Computed values

Within r2SCAN molecular dynamics, the C knock-on in SiC (silicon carbide) (space group P63mc, #186) (4H polytype, PKA on one of the inequivalent sites with 4 Si nearest neighbors, 192-atom supercell at 0 K, recoil along [0.45 0.55 -1 0.12], 26° from the direction to a bonded neighbor, impact parameter 0.8 Å with the C atom 3.0 Å ahead, single trajectory at a PKA energy of 51.4 eV) is found to have a potential energy relative to the perfect crystal at 23.72 fs of 30.32 eV, a potential energy relative to the perfect crystal at 36.68 fs of 37.72 eV, a potential energy relative to the perfect crystal at 54.31 fs of 40.56 eV, a potential energy relative to the perfect crystal at 81.62 fs of 35.40 eV, a potential energy relative to the perfect crystal at 122.4 fs of 33.60 eV and a potential energy relative to the perfect crystal at 181.43 fs of 28.63 eV. Within PBEsol, the band of the rock of CH2 bonded to C and Zn (mixed with the rock of CH3 bonded to C; one mode per cell) at the reacting site after the step O-H* + ZnEt2 → O-ZnEt* + C2H6 on amorphous InGaZnO4 with 6.9 OH per nm² (1.2 nm² cell) (remark: such values missed their lab check in r2SCAN+rVV10; one small patch, and a learned potential made the glass; the product may have lower forms) is found to have an ω_harm of 614 cm-1.